Computed values

Y$_3$B$_2$ [R$\bar{3}$m, No. 166]
functional: rVV10
volume: 23.0 Å³ per atom

WCoPt [Imm2]
functional: PBEsol+DMFT
largest lasting moment of a d shell in the paramagnet: 0.289 μB
largest instantaneous moment of a d shell: 1.486 μB
mass enhancement of the quasiparticles: 1.367

HfSn2GeO8 [Cmmm]
functional: DFT-PBEsol
static dielectric constant: 17.3

ZrTiAg [P4/mmm, No. 123]
functional: DFT-r2SCAN
resistivity from phonons at 300 K (in the basal plane): 38.49 μΩ cm
resistivity from phonons at 300 K (along c): 30.37 μΩ cm
electron-phonon coupling constant λ: 0.321
electrons' mean free path at 300 K: 5.952 nm